Simulation summary

## BaAg2SiS2Te2 (space group C2, No. 5), +2.4% (001) biaxial strain, out-of-plane dimension fixed
TPSSh results
calculated E_gap: 1.70 eV